Simulation summary

Task: estimate the HSE06 result for interstitial O in a stack of monoclinic HfO<sub>2</sub>(010) between TiN(001) electrodes with 3.7 extra O per nm² (6.9 Å from the electrode's outer plane at interface 1, in the monoclinic HfO2, 9.4×10¹³ per cm²) (remark: one site in one model; the defect moves or rebonds away from this site).
Answer: charge state q(E<sub>F</sub> = E<sub>F</sub>,electrode) -2 e, defect-to-electrode electron transfer (Bader charge analysis) -0.83, O–Hf bond length, the shortest bond of the O atom 2.010 Å and Bader charge of the O atom -1.33 e